Calculated properties

| crystal | space group | system | experiment | theory | energy of formation [eV/atom] |
|---|---|---|---|---|---|
| K2TaWO6 | Fm-3m | - | - | r2SCAN | -2.62 |
| Co3ZnB | Pm-3m | - | - | r2SCAN | 0.07 |
| CeGe24Si11O72 | P2 | - | - | r2SCAN | -2.15 |
| pyroxmangite (MnSiO3) | - | - | MnSiO3 (rhodonite, P-1): formation enthalpy = -1320.9 kJ/mol (298.15 K) | r2SCAN+U | -2.71 |
| SrGe4O9 | P321 | - | - | r2SCAN | -2.06 |
| rutile-type ZnF2 | - | - | formation enthalpy = -764 kJ/mol (298 K) | r2SCAN | -2.59 |
| Fe2Si | P-3m1 | - | Fe2Si (phase not stated): formation enthalpy = -77.9 kJ/mol | r2SCAN | -0.21 |
| RuCu2Al2 | I4/mmm | - | - | r2SCAN | -0.48 |
| Zn3BeO4 | P-43m | no spin | - | r2SCAN+rVV10 | -1.95 |
| FeCo2Si3 | Cmmm | - | - | r2SCAN | -0.32 |
| PbY8In7O24 | P-1 | - | - | r2SCANh | -2.76 |
| Ba2SrAl2As2P2 | C2/c | - | - | r2SCAN | -1.21 |
| GeSiTe2Se2 | C2 | - | - | r2SCAN+rVV10 | -0.21 |
| Ca2RuO4 | Pbam | - | - | r2SCAN | -2.41 |
| Ni7Ga4Si3 | R3 | - | - | r2SCAN | -0.36 |
| Cs2RaO2 | R-3m | - | - | r2SCAN+rVV10 | -1.75 |
| NiCd2 | I4/mcm | - | - | PBEsol | -0.01 |
| YTi2O4 | Cmcm | - | - | r2SCAN | -3.22 |
| TiV2CrTc2 | Cmmm | - | - | r2SCAN | -0.30 |
| Th4TiN5 | Immm | - | - | r2SCAN | -1.73 |
| LaZnAsO | Cmcm | - | - | r2SCAN | -1.74 |
| Ta4Co3Au2 | I4/mmm | - | - | r2SCAN | -0.06 |
| Ni3Zn2Ge4 | P-3m1 | - | - | r2SCAN | -0.14 |
| LiCuO2 | P-1 | - | - | r2SCAN+U+rVV10 | -1.22 |
| RuSiAsP | Pnma | - | - | r2SCAN | -0.43 |
| BiVWO7 | P-1 | - | - | r2SCAN+rVV10 | -2.20 |
| CsTaWN4 | P31m | - | - | r2SCAN+rVV10 | -0.86 |
| AgAl12 | R-3 | - | - | r2SCAN | 0.02 |
| CaHgC4 | Fmmm | - | - | r2SCAN+rVV10 | -0.19 |
| KLiNb2O4 | P-3m1 | - | - | r2SCAN | -2.46 |
| Li10ZnGeSi4Te4Se12 | C2 | - | - | r2SCAN+rVV10 | -0.88 |
| Pd11Ag24Bi | Cm | - | - | r2SCAN | -0.06 |